Simulation summary

Zr6ZnBiSb in P-6 | WC | calculated band gap 0.00 eV